Computed values

free monolayer of h-BN, one impact of a neutral 25 eV H atom, incident along the normal, on a line that passes 0.71 Å from B at the top and 0.73 Å from N at the top, slab at 0 K, depths below the host's highest atom, negative above it / r2SCAN molecular dynamics (remark: one trajectory, not a mean) / distance from the projectile to the nearest atom at 5.3 fs 0.81 Å / distance from the projectile to the nearest atom at 6.4 fs 1.27 Å / distance from the projectile to the nearest atom at 7.4 fs 1.84 Å / distance from the projectile to the nearest atom at 8.4 fs 2.44 Å / distance from the projectile to the nearest atom at 9.4 fs 3.03 Å
polar orthorhombic (Pca21) Hf0.5Zr0.5O2 with Ba on 3.12% of the cation sites and compensating vacancies on 1.56% of the O sites, (111) film at +1% biaxial strain, one quasi-random Zr16Hf15BaO63 cell, uniform polarization reversal with the polar and spacer layers swapping roles / r2SCAN+rVV10 (remark: the band's highest image may be no saddle; another path to the same state is lower) / transition-state cell volume normalised by the number of cation sites 35.66 Å^3 / calculated band gap (at the transition state) 4.40 eV
amorphous phase of In-Ga-Zn-O with 1:4:1 cation stoichiometry, Ga atom (bonded to 5 O; 3.39 Å from the defect) at an O vacancy (charge +2; the missing O was bonded to 2 Ga and 1 Zn; nearest metals Ga at 2.1 Å, Ga at 2.4 Å, Ga at 2.8 Å, Ga at 3.0 Å and Zn at 3.2 Å) / r2SCAN (remark: such values missed their lab check; a learned potential made the glass) / gallium-71 quadrupolar coupling C_Q -9.2 MHz / η (EFG) 0.71
amorphous gallium-zinc oxide (1:2 Ga:Zn), O atom (bonded to 4 Zn; 3.64 Å from the defect) at an O vacancy holding one H (charge +1; as H on metal; the missing O was bonded to 1 Ga and 3 Zn; nearest metals Ga at 1.7 Å, Zn at 2.2 Å, Zn at 2.3 Å, Zn at 2.6 Å and Zn at 3.4 Å) / r2SCAN (remark: not checked against measurements; a learned potential made the glass; without the cell's charged background, about 0.2 eV higher per unit of positive charge; with the core hole its sign may differ) / initial-state contribution to the O 1s binding energy shift from the average over O atoms in the defect-free film 0.10 eV / initial-state O 1s core-level shift (CLS) from the same atom's binding energy in the pristine structure 0.09 eV
the reaction Rh(EtCp)(cod)(g) + 30 HCOOH(g) → Rh(s) + 45 CO(g) + 51/2 H2(g) + 15 H2O(g), cod: 1,5-cyclooctadiene / rev-vdW-DF2 (remark: this method missed its lab check, putting depositions too far uphill) / electronic reaction energy ΔE_r 49.79 eV / Gibbs free energy of reaction at 200 °C and 1 bar partial pressure of each gas 4.92 eV / Gibbs free energy of reaction at 300 °C and 1 bar partial pressure of each gas -2.81 eV / Gibbs free energy of reaction at 400 °C and 1 bar partial pressure of each gas -10.56 eV
amorphous gallium-zinc oxide (5:1 Ga:Zn), O atom (bonded to 2 Ga and 1 Zn; 3.91 Å from the defect) at an O vacancy holding two H (charge 0; as two H on metals; the missing O was bonded to 3 Ga; nearest metals Ga at 1.7 Å, Ga at 1.9 Å, Ga at 2.3 Å, Ga at 3.3 Å and Ga at 3.4 Å) / HSE06 on r2SCAN geometries (remark: such values missed their lab check; a learned potential made the glass) / C_Q(¹⁷O) 6.39 MHz
A-type lanthana, Ge_La-Si_La pair, charge +1, spin 1/2, about C1 symmetry, nucleus: O with 1 Ge at 1.87 Å and 5 La at 2.76 to 3.01 Å, 1.87 Å from the atom with the most spin / DD-PBE0 on HSE06 geometries (remark: this charge is never the stable one) / ¹⁷O Fermi contact term -46.5 MHz / A_dip(¹⁷O) (A∥ = A_iso + 2A_dip) -22.3 MHz / ¹⁷O quadrupolar coupling constant C_Q -4.59 MHz / net unpaired spin inside the atomic Voronoi polyhedron 0.136 electrons
dehydrated amorphous SiO₂ with strained, exposed Si sites and 1.4 free OH/nm², N atom (in C9H17N2Zr; bonded to 2 C and Zr; N-C 1.44 to 1.45 Å, N-Zr 2.05 Å) of reacted ZrCp(NMe2)3 (split into C9H17N2Zr (on O) and C2H6N (on Si)), coverage 0.69 per nm² / PBEsol ΔSCF on r2SCAN+rVV10 geometries (remark: not checked against measurements; one small patch, and a learned potential made the glass; the surface is metastable, as it has a lower form; other products may be lower) / ΔE_B(N 1s) referenced to the mean of 3 N atoms bonded to 2 C and Zr in gas-phase CpZr(NMe2)3 0.09 eV